DFT results

low-cristobalite SiO2(101) (single-silanol coverage: 4.9 nm⁻²), gain peak (mostly the O-H stretch of hydrogen-bonded OH bonded to Si) in the infrared difference spectrum (after less before, reacting groups only, field normal to the surface, 20 cm-1 line width) of the step O-HfCl3* + tBuOH → O-HfCl2(OtBu)* + HCl (earlier: HfCl4 binds at O-H and loses Cl as HCl), A_cell = 1.6 nm² by r2SCAN+rVV10 (remark: such values missed their lab check in r2SCAN+rVV10; the product may have lower forms) => harmonic vibrational frequency 3319 cm^-1